Simulation summary

Sr2Ru2Ga3 (C2/m) by r2SCAN meta-GGA → shear modulus G 34.0 GPa, Young's modulus E 88.4 GPa, Poisson's ratio σ 0.30, density 6.46 g/cm3, incompressibility K 70.0 GPa, A_U 2.2
Ba3ZnSi3 (Imm2) by r2SCAN meta-GGA → shear modulus G 25.2 GPa, Young's modulus E 62.0 GPa, Poisson's ratio σ 0.23, density 4.49 g/cm3, incompressibility K 37.9 GPa, A_U 0.57
US2O9 (P-1) by r2SCAN meta-GGA → shear modulus G 15.6 GPa, Young's modulus E 39.8 GPa, Poisson's ratio σ 0.27, density 4.31 g/cm3, incompressibility K 24.3 GPa, A_U 3.0
Ti2FeNiIr2Ga2 (P-4m2) by r2SCAN meta-GGA → shear modulus G 57.2 GPa, Young's modulus E 157 GPa, Poisson's ratio σ 0.37, density 11.3 g/cm3, incompressibility K 199 GPa, A_U 6.0
RbTaV2O8 (Pnma) by r2SCAN meta-GGA → shear modulus G 17.3 GPa, Young's modulus E 43.5 GPa, Poisson's ratio σ 0.26, density 4.35 g/cm3, incompressibility K 25.7 GPa, A_U 2.4
CaY2Au2 (P4/mbm) by r2SCAN meta-GGA → shear modulus G 10.9 GPa, Young's modulus E 31.1 GPa, Poisson's ratio σ 0.42, density 7.87 g/cm3, incompressibility K 68.5 GPa, A_U 4.6
LaY5Cu4 (P4/mmm) by r2SCAN meta-GGA → shear modulus G 30.9 GPa, Young's modulus E 78.4 GPa, Poisson's ratio σ 0.27, density 5.86 g/cm3, incompressibility K 56.5 GPa, A_U 0.02
Na4Al3Si3O12I (P-43n) by r2SCAN meta-GGA → shear modulus G 30.7 GPa, Young's modulus E 78.9 GPa, Poisson's ratio σ 0.28, density 2.62 g/cm3, incompressibility K 60.9 GPa, A_U 0.19
LiPrGe (P-62m) by r2SCAN meta-GGA → shear modulus G 39.8 GPa, Young's modulus E 96.7 GPa, Poisson's ratio σ 0.22, density 5.32 g/cm3, incompressibility K 56.2 GPa, A_U 0.30
Sr2Mg2Ag (C2/c) by r2SCAN meta-GGA → shear modulus G 11.2 GPa, Young's modulus E 29.4 GPa, Poisson's ratio σ 0.31, density 3.45 g/cm3, incompressibility K 26.1 GPa, A_U 0.95
MgSc2HfS6 (R3) by r2SCAN meta-GGA → shear modulus G 37.9 GPa, Young's modulus E 98.8 GPa, Poisson's ratio σ 0.30, density 3.83 g/cm3, incompressibility K 84.1 GPa, A_U 0.04
Hf2TiNi2Pd2As4 (Pm) by r2SCAN meta-GGA → shear modulus G 65.7 GPa, Young's modulus E 171 GPa, Poisson's ratio σ 0.30, density 9.52 g/cm3, incompressibility K 142 GPa, A_U 0.11
SrMg2GaGe (I4mm) by r2SCAN meta-GGA → shear modulus G 40.1 GPa, Young's modulus E 94.4 GPa, Poisson's ratio σ 0.18, density 3.93 g/cm3, incompressibility K 48.8 GPa, A_U 0.11
La5AlSi2O13 (Pm) by r2SCAN meta-GGA → shear modulus G 55.9 GPa, Young's modulus E 146 GPa, Poisson's ratio σ 0.31, density 5.49 g/cm3, incompressibility K 127 GPa, A_U 0.08
Cs2CoF6 (Fm-3m) by r²SCAN+U → shear modulus G 7.2 GPa, Young's modulus E 19.3 GPa, Poisson's ratio σ 0.33, density 4.13 g/cm3, incompressibility K 19.3 GPa, A_U 0.04
ScMg5Pd6 (P2/m) by r2SCAN meta-GGA → shear modulus G 25.1 GPa, Young's modulus E 69.8 GPa, Poisson's ratio σ 0.39, density 6.91 g/cm3, incompressibility K 104 GPa, A_U 8.3